Computed values

monoclinic CsCrTe2 (cesium chromium telluride) (space group C2/m) by GGA-PBEsol → shear modulus (Hill average) 20.99 GPa, Young's modulus (Hill average) 52.82 GPa, largest spin moment on one atom 3.081 μB, Poisson's ratio (Hill average) 0.258, longitudinal speed of sound in a polycrystal 3.311 km/s, transverse speed of sound in a polycrystal 1.890 km/s
rhombohedral Ra2AsI (space group R-3m) by PET-MAD-S 1.6 (machine-learned potential) → shear modulus (Hill average) 8.17 GPa, Young's modulus (Hill average) 21.56 GPa, elastic constant C11 36.54 GPa, elastic constant C12 11.00 GPa, elastic constant C13 15.19 GPa, elastic constant C33 24.50 GPa
tetragonal La2Pt3AgSi4 (lanthanum platinum silver silicide) (space group P-4m2) by PET-OMat-S (machine-learned potential) → shear modulus (Hill average) 52.92 GPa, Young's modulus (Hill average) 139.6 GPa, elastic constant C11 193.1 GPa, elastic constant C12 79.38 GPa, elastic constant C13 105.0 GPa, elastic constant C33 195.4 GPa
orthorhombic CaPd2Sb (calcium palladium antimonide) (space group Pnma) by PET-OMat-S (machine-learned potential) → shear modulus (Hill average) 25.30 GPa, Young's modulus (Hill average) 68.51 GPa, Poisson's ratio (Hill average) 0.354, longitudinal speed of sound in a polycrystal 3.934 km/s, transverse speed of sound in a polycrystal 1.871 km/s, elastic Debye temperature 225.3 K
rhombohedral Nb8Ru3IrCo12 intermetallic (space group R-3m) by SevenNet-l3i5 (machine-learned potential) → shear modulus (Hill average) 55.53 GPa, Young's modulus (Hill average) 153.7 GPa, elastic constant C11 305.4 GPa, elastic constant C12 177.7 GPa, elastic constant C13 174.9 GPa, elastic constant C33 319.3 GPa
orthorhombic CaCu2O4 (calcium copper oxide) (space group Pmna) by SevenNet-0+D3(BJ) (machine-learned potential) → shear modulus (Hill average) 29.02 GPa, Young's modulus (Hill average) 77.57 GPa, Poisson's ratio (Hill average) 0.337
tetragonal SrZrPt2 intermetallic (space group P4/mmm) by PET-MAD-S 1.6 (machine-learned potential) → shear modulus (Hill average) 35.55 GPa, Young's modulus (Hill average) 94.14 GPa, elastic constant C11 139.6 GPa, elastic constant C12 85.18 GPa, elastic constant C13 49.55 GPa, elastic constant C33 155.9 GPa
orthorhombic Y2ScTi3Pt3 intermetallic (space group Amm2) by SevenNet-l3i5 (machine-learned potential) → shear modulus (Hill average) 21.41 GPa, Young's modulus (Hill average) 60.32 GPa, highest zone-centre vibration of the computed cell 235.4 cm⁻¹, energy of mixing from ScTiPt and YTiPt in the P-62m structure 1.472 meV/atom, Poisson's ratio (Hill average) 0.408, longitudinal speed of sound in a polycrystal 3.986 km/s
Mg3HgTe4 (space group P-43m) by r²SCAN → shear modulus (Hill average) 13.67 GPa, Young's modulus (Hill average) 36.64 GPa, elastic constant C11 49.21 GPa, elastic constant C12 32.84 GPa, elastic constant C44 19.26 GPa, Poisson's ratio (Hill average) 0.341
alpha-TeO2 (space group P41212) by r²SCAN → shear modulus (Hill average) 19.38 GPa, Young's modulus (Hill average) 50.32 GPa, elastic constant C11 53.41 GPa, elastic constant C12 49.53 GPa, elastic constant C13 18.78 GPa, elastic constant C33 93.50 GPa [measured: shear modulus = 20.42 GPa (tetragonal, 293 K, Hill average from single-crystal constants, ultrasonic pulse), Young's modulus = 45 GPa, C11 = 56 GPa (paratellurite, single crystal, 293 K), C12 = 48.6 GPa, C13 = 21.2 GPa (paratellurite, 298 K), C33 = 105.5 GPa (paratellurite)]
rhombohedral Co3Ag3Cu intermetallic (space group R3m) by EAM (force field) → shear modulus (Hill average) 45.62 GPa, Young's modulus (Hill average) 123.8 GPa, elastic constant C11 220.3 GPa, elastic constant C12 111.3 GPa, elastic constant C13 98.73 GPa, elastic constant C33 235.4 GPa
monoclinic BaSrSn2Zn2Sb4 (space group Cm) by MACE-MPA-0 (machine-learned potential) → shear modulus (Hill average) 16.61 GPa, Young's modulus (Hill average) 42.91 GPa, highest zone-centre vibration of the computed cell 136.8 cm⁻¹, energy of mixing from BaSnZnSb2 and SrSnZnSb2 in the Cmc21 structure 3.895 meV/atom, Poisson's ratio (Hill average) 0.292, longitudinal speed of sound in a polycrystal 3.115 km/s
tetragonal Fe2PtPd intermetallic (space group P4/mmm) by PET-OMat-S (machine-learned potential) → shear modulus (Hill average) 127.4 GPa, Young's modulus (Hill average) 282.5 GPa, elastic constant C11 349.4 GPa, elastic constant C12 -15.30 GPa, elastic constant C13 58.00 GPa, elastic constant C33 195.1 GPa
monoclinic MnFe3Co intermetallic (space group Cm) by MEAM (force field) → shear modulus (Hill average) 70.92 GPa, Young's modulus (Hill average) 187.8 GPa, Poisson's ratio (Hill average) 0.324, longitudinal speed of sound in a polycrystal 5.826 km/s, transverse speed of sound in a polycrystal 2.971 km/s, elastic Debye temperature 437.4 K
Ca12Sn2SiGeO4 (space group Pmm2) by SevenNet-l3i5+D3(BJ) (machine-learned potential) → shear modulus (Hill average) 39.07 GPa, Young's modulus (Hill average) 99.20 GPa, highest zone-centre vibration of the computed cell 354.1 cm⁻¹, energy of mixing from Ca6SnGeO2 and Ca6SnSiO2 in the Pmma structure 0.635 meV/atom, Poisson's ratio (Hill average) 0.270, longitudinal speed of sound in a polycrystal 5.983 km/s
monoclinic Ga3PAs2 (space group C2/m) by SevenNet-l3i5 (machine-learned potential) → shear modulus (Hill average) 27.80 GPa, Young's modulus (Hill average) 74.15 GPa, Poisson's ratio (Hill average) 0.334, longitudinal speed of sound in a polycrystal 4.383 km/s, transverse speed of sound in a polycrystal 2.190 km/s, elastic Debye temperature 276.0 K
cubic Ni3PdAl4Pb4 intermetallic (space group P-43m) by PET-OMat-S (machine-learned potential) → shear modulus (Hill average) 26.47 GPa, Young's modulus (Hill average) 72.13 GPa, highest zone-centre vibration of the computed cell 238.6 cm⁻¹, energy of mixing from NiAlPb and PdAlPb in the F-43m structure 2.969 meV/atom, Poisson's ratio (Hill average) 0.362, longitudinal speed of sound in a polycrystal 3.776 km/s
tetragonal Ca3Mg4 intermetallic (space group I4/mmm) by MEAM (force field) (remark: doubtful: it relaxed to a cell whose proportions differ from the given one's by over 8%) → shear modulus (Hill average) 15.25 GPa, Young's modulus (Hill average) 38.95 GPa, elastic constant C11 41.66 GPa, elastic constant C12 28.75 GPa, elastic constant C13 18.88 GPa, elastic constant C33 45.78 GPa
KMgSbBr4Cl2 (space group C2) by HSE06 → shear modulus (Hill average) 5.55 GPa, Young's modulus (Hill average) 14.70 GPa, energy of mixing from KMgSbCl6 and KMgSbBr6 in the P312 structure 0.371 meV/atom, Poisson's ratio (Hill average) 0.326, longitudinal speed of sound in a polycrystal 2.611 km/s, transverse speed of sound in a polycrystal 1.328 km/s
Ag4Al3GaTe8 (space group P1) by PET-OMat-S (machine-learned potential) → shear modulus (Hill average) 14.49 GPa, Young's modulus (Hill average) 37.86 GPa, highest zone-centre vibration of the computed cell 328.8 cm⁻¹, energy of mixing from AgGaTe2 and AgAlTe2 in the P21/c structure -0.116 meV/atom, Poisson's ratio (Hill average) 0.306, longitudinal speed of sound in a polycrystal 3.109 km/s
HfPdGe (space group Pnma) by r²SCAN → shear modulus (Hill average) 84.20 GPa, Young's modulus (Hill average) 216.5 GPa, Poisson's ratio (Hill average) 0.285, longitudinal speed of sound in a polycrystal 4.873 km/s, transverse speed of sound in a polycrystal 2.671 km/s, elastic Debye temperature 346.4 K
triclinic NaIBr3 (space group P-1) by PET-OMat-S (machine-learned potential) → shear modulus (Hill average) 3.25 GPa, Young's modulus (Hill average) 8.61 GPa, Poisson's ratio (Hill average) 0.323, longitudinal speed of sound in a polycrystal 1.910 km/s, transverse speed of sound in a polycrystal 0.977 km/s, elastic Debye temperature 96.96 K
monoclinic Cs3Bi3S3Te2Se (space group Cm) by MACE-MPA-0 (machine-learned potential) → shear modulus (Hill average) 14.46 GPa, Young's modulus (Hill average) 37.19 GPa, highest zone-centre vibration of the computed cell 206.0 cm⁻¹, energy of mixing from CsBiSTe and CsBiSSe in the R3m structure 6.374 meV/atom, Poisson's ratio (Hill average) 0.286, longitudinal speed of sound in a polycrystal 2.920 km/s
tetragonal Ba2AgSbO6 (space group I4/m) by r²SCAN → shear modulus (Hill average) 43.27 GPa, Young's modulus (Hill average) 115.1 GPa, elastic constant C11 216.3 GPa, elastic constant C12 83.40 GPa, elastic constant C13 83.06 GPa, elastic constant C33 122.9 GPa
orthorhombic AgInTiS3 (silver indium titanium sulfide) (space group Cmcm) by PET-MAD-S 1.6 (machine-learned potential) → shear modulus (Hill average) 25.77 GPa, Young's modulus (Hill average) 67.17 GPa, Poisson's ratio (Hill average) 0.303, longitudinal speed of sound in a polycrystal 4.411 km/s, transverse speed of sound in a polycrystal 2.344 km/s, elastic Debye temperature 279.9 K
Ni2SnS4 (space group Fd-3m) by PET-OMat-S (machine-learned potential) → shear modulus (Hill average) 11.19 GPa, Young's modulus (Hill average) 31.95 GPa, elastic constant C11 80.35 GPa, elastic constant C12 70.76 GPa, elastic constant C44 19.49 GPa, highest zone-centre vibration of the computed cell 287.1 cm⁻¹
orthorhombic Pd2Cu3Ga8 intermetallic (space group Cmmm) by PET-OMat-S (machine-learned potential) (remark: doubtful: it relaxed to a cell whose proportions differ from the given one's by over 8%) → shear modulus (Hill average) 12.49 GPa, Young's modulus (Hill average) 35.67 GPa, Poisson's ratio (Hill average) 0.428, longitudinal speed of sound in a polycrystal 3.650 km/s, transverse speed of sound in a polycrystal 1.296 km/s, elastic Debye temperature 172.2 K
monoclinic CsRbLiSb (cesium rubidium lithium antimonide) (space group P2_1/m) by PET-MAD-S 1.6+D3(BJ) (machine-learned potential) → shear modulus (Hill average) 7.25 GPa, Young's modulus (Hill average) 18.54 GPa, highest zone-centre vibration of the computed cell 466.5 cm⁻¹, energy of mixing from Cs2LiSb and Rb2LiSb in the Cmcm structure -4.851 meV/atom, Poisson's ratio (Hill average) 0.279, longitudinal speed of sound in a polycrystal 2.557 km/s
tetragonal YSc4 intermetallic (space group I4/m) by PET-OMAD-S (machine-learned potential) → shear modulus (Hill average) 23.84 GPa, Young's modulus (Hill average) 60.91 GPa, elastic constant C11 72.77 GPa, elastic constant C12 29.85 GPa, elastic constant C13 34.60 GPa, elastic constant C33 66.97 GPa
KBr (space group R3m) by GGA-PBEsol → shear modulus (Hill average) 7.48 GPa, Young's modulus (Hill average) 19.27 GPa, elastic constant C11 22.35 GPa, elastic constant C12 10.65 GPa, elastic constant C13 10.05 GPa, elastic constant C33 31.43 GPa [measured: KBr (cubic, Fm-3m): Young's modulus = 26.9 GPa (single crystal); KBr (rocksalt, Fm-3m): shear modulus = 7.2 GPa]
Au4Ag5In (space group C2/m) by GGA-PBEsol → shear modulus (Hill average) 26.71 GPa, Young's modulus (Hill average) 75.13 GPa, Poisson's ratio (Hill average) 0.406, longitudinal speed of sound in a polycrystal 3.483 km/s, transverse speed of sound in a polycrystal 1.384 km/s, elastic Debye temperature 180.9 K
Mg3HfNi4 (space group P4/mmm) by MACE-MPA-0 (machine-learned potential) → shear modulus (Hill average) 41.33 GPa, Young's modulus (Hill average) 107.0 GPa, elastic constant C11 120.2 GPa, elastic constant C12 74.00 GPa, elastic constant C13 69.38 GPa, elastic constant C33 116.6 GPa